r²SCAN+rVV10 gives MgHg<sub>3</sub>Te<sub>4</sub> (P-43m) a mean vibrational wavenumber of the Mg sublattice of 226 cm^-1, a mean vibrational wavenumber of the Hg sublattice of 58 cm^-1 and a mean vibrational wavenumber of the Te sublattice of 105 cm^-1.
r2SCAN gives SrVO2(PO4) (P21/c) a mean vibrational wavenumber of the Sr sublattice of 126 cm^-1, a mean vibrational wavenumber of the V sublattice of 370 cm^-1, a mean vibrational wavenumber of the P sublattice of 628 cm^-1 and a mean vibrational wavenumber of the O sublattice of 491 cm^-1.
r2SCAN gives YFe<sub>6</sub>Ga<sub>6</sub> (Immm) a mean vibrational wavenumber of the Y sublattice of 156 cm^-1, a mean vibrational wavenumber of the Fe sublattice of 220 cm^-1 and a mean vibrational wavenumber of the Ga sublattice of 156 cm^-1.
r²SCAN+rVV10 gives Bi<sub>4</sub>SnTe<sub>7</sub> (P-3m1) a mean vibrational wavenumber of the Bi sublattice of 68 cm^-1, a mean vibrational wavenumber of the Sn sublattice of 78 cm^-1 and a mean vibrational wavenumber of the Te sublattice of 91 cm^-1.
r2SCAN gives BaGaGeH (P3m1) a mean vibrational wavenumber of the Ba sublattice of 89 cm^-1, a mean vibrational wavenumber of the Ga sublattice of 154 cm^-1, a mean vibrational wavenumber of the Ge sublattice of 147 cm^-1 and a mean vibrational wavenumber of the H sublattice of 996 cm^-1.
r2SCAN gives Cd<sub>2</sub>GeSiP<sub>4</sub> (I-4) a mean vibrational wavenumber of the Cd sublattice of 100 cm^-1, a mean vibrational wavenumber of the Ge sublattice of 192 cm^-1, a mean vibrational wavenumber of the Si sublattice of 348 cm^-1 and a mean vibrational wavenumber of the P sublattice of 300 cm^-1.
r²SCAN+U gives Y<sub>2</sub>AlVO<sub>6</sub> (P2<sub>1</sub>/c) a mean vibrational wavenumber of the Y sublattice of 184 cm^-1, a mean vibrational wavenumber of the Al sublattice of 415 cm^-1, a mean vibrational wavenumber of the V sublattice of 320 cm^-1 and a mean vibrational wavenumber of the O sublattice of 445 cm^-1.
r2SCAN gives Ba<sub>2</sub>InTaO<sub>6</sub> (Fm-3m) a mean vibrational wavenumber of the Ba sublattice of 102 cm^-1, a mean vibrational wavenumber of the In sublattice of 188 cm^-1, a mean vibrational wavenumber of the Ta sublattice of 184 cm^-1 and a mean vibrational wavenumber of the O sublattice of 386 cm^-1.
r2SCAN gives La<sub>4</sub>FeOS<sub>6</sub> (Cm) a mean vibrational wavenumber of the La sublattice of 107 cm^-1, a mean vibrational wavenumber of the Fe sublattice of 191 cm^-1, a mean vibrational wavenumber of the O sublattice of 342 cm^-1 and a mean vibrational wavenumber of the S sublattice of 212 cm^-1.
r²SCAN+rVV10 gives Cs<sub>2</sub>NaErCl<sub>6</sub> (Fm-3m) a mean vibrational wavenumber of the Cs sublattice of 48 cm^-1, a mean vibrational wavenumber of the Na sublattice of 180 cm^-1, a mean vibrational wavenumber of the Er sublattice of 114 cm^-1 and a mean vibrational wavenumber of the Cl sublattice of 143 cm^-1.
r²SCAN+rVV10 gives Ca(H2SO4)2(HSO4)2 (P-1) a mean vibrational wavenumber of the Ca sublattice of 224 cm^-1, a mean vibrational wavenumber of the H sublattice of 1597 cm^-1, a mean vibrational wavenumber of the S sublattice of 676 cm^-1 and a mean vibrational wavenumber of the O sublattice of 508 cm^-1.
r2SCAN predicts that VFeRuAl (F-43m) has a phonon band centre of 263 cm^-1, a Debye temperature θ<sub>D</sub> from the average phonon frequency of 504 K, a widest gap in the phonon density of states of 47 cm^-1, an E<sub>ZPE</sub> of 48.8 meV/atom and a specific heat c<sub>v</sub> at 298 K of 0.369 kJ/(kg K).
r2SCAN gives Ag2TiI6O18 (R-3) a mean vibrational wavenumber of the Ag sublattice of 55 cm^-1, a mean vibrational wavenumber of the Ti sublattice of 294 cm^-1, a mean vibrational wavenumber of the I sublattice of 189 cm^-1 and a mean vibrational wavenumber of the O sublattice of 406 cm^-1.
r2SCAN predicts that KBiO<sub>2</sub> (C2/c) has a mean vibrational wavenumber of the K sublattice of 135 cm^-1, a mean vibrational wavenumber of the Bi sublattice of 106 cm^-1 and a mean vibrational wavenumber of the O sublattice of 347 cm^-1.
r2SCAN gives Sr<sub>3</sub>BiRhO<sub>6</sub> (R-3c) a mean vibrational wavenumber of the Sr sublattice of 139 cm^-1, a mean vibrational wavenumber of the Bi sublattice of 108 cm^-1, a mean vibrational wavenumber of the Rh sublattice of 249 cm^-1 and a mean vibrational wavenumber of the O sublattice of 355 cm^-1.
r²SCAN+rVV10 predicts that BaAgAuSiTe<sub>4</sub> (C2) has a mean vibrational wavenumber of the Ag sublattice of 68 cm^-1, a mean vibrational wavenumber of the Ba sublattice of 71 cm^-1, a mean vibrational wavenumber of the Au sublattice of 62 cm^-1, a mean vibrational wavenumber of the Si sublattice of 320 cm^-1 and a mean vibrational wavenumber of the Te sublattice of 101 cm^-1.
r2SCAN predicts that Ta<sub>3</sub>AlC<sub>2</sub> (P6<sub>3</sub>/mmc) has a mean vibrational wavenumber of the Ta sublattice of 160 cm^-1, a mean vibrational wavenumber of the Al sublattice of 260 cm^-1 and a mean vibrational wavenumber of the C sublattice of 646 cm^-1.
r2SCAN gives Cr<sub>3</sub>B<sub>2</sub> (P4/mbm) a mean vibrational wavenumber of the Cr sublattice of 276 cm^-1 and a mean vibrational wavenumber of the B sublattice of 593 cm^-1.
r2SCAN gives Cu2ZnSnSe4 (I-42m) a mean vibrational wavenumber of the Cu sublattice of 118 cm^-1, a mean vibrational wavenumber of the Zn sublattice of 138 cm^-1, a mean vibrational wavenumber of the Sn sublattice of 137 cm^-1 and a mean vibrational wavenumber of the Se sublattice of 155 cm^-1.
r2SCAN predicts that Y<sub>6</sub>RuO<sub>12</sub> (R-3) has a phonon band centre of 325 cm^-1, a Debye temperature θ<sub>D</sub> from the average phonon frequency of 624 K, a widest gap in the phonon density of states of 0 cm^-1, an E<sub>ZPE</sub> of 60.4 meV/atom and a specific heat c<sub>v</sub> at 298 K of 0.458 kJ/(kg K).
r²SCAN+rVV10 gives BiSnBS4 (P21) a mean vibrational wavenumber of the Bi sublattice of 77 cm^-1, a mean vibrational wavenumber of the Sn sublattice of 87 cm^-1, a mean vibrational wavenumber of the B sublattice of 643 cm^-1 and a mean vibrational wavenumber of the S sublattice of 237 cm^-1.
r²SCAN+rVV10 gives Na<sub>2</sub>TcBr<sub>6</sub> (P2<sub>1</sub>/c) a mean vibrational wavenumber of the Na sublattice of 120 cm^-1, a mean vibrational wavenumber of the Tc sublattice of 181 cm^-1 and a mean vibrational wavenumber of the Br sublattice of 109 cm^-1.
r2SCAN predicts that LiPbP<sub>3</sub>O<sub>9</sub> (P-1) has a mean vibrational wavenumber of the Li sublattice of 332 cm^-1, a mean vibrational wavenumber of the Pb sublattice of 72 cm^-1, a mean vibrational wavenumber of the P sublattice of 632 cm^-1 and a mean vibrational wavenumber of the O sublattice of 514 cm^-1.
r²SCAN+rVV10 predicts that antiperovskite Sr3SnO (Pm-3m) has a phonon band centre of 145 cm^-1, a Debye temperature θ<sub>D</sub> from the average phonon frequency of 278 K, a widest gap in the phonon density of states of 38 cm^-1, an E<sub>ZPE</sub> of 27.0 meV/atom and a specific heat c<sub>v</sub> at 298 K of 0.298 kJ/(kg K).